Calculated properties

- ordered Ta₀.₅Nb₀.₅N (Cm), pressurized to 12 GPa: MACE-MPA-0 (machine-learned potential) volume 12.2 Å³/atom
- Ta-Nb-Mo compound Ta₂NbMo₃ (I4/mmm), biaxially strained by -2.25% in the (001) plane: MACE-MPA-0 (machine-learned potential) volume 16.4 Å³/atom
- Sr₂TeSeV₄O₁₆ (C2/m), uniaxial [100] strain of +1%: DFT-r2SCAN volume 15.2 Å³/atom
- Lu-Ru-Zn compound LuRuZn₄ (F4̄3m): DFT-PBEsol volume 14.7 Å³/atom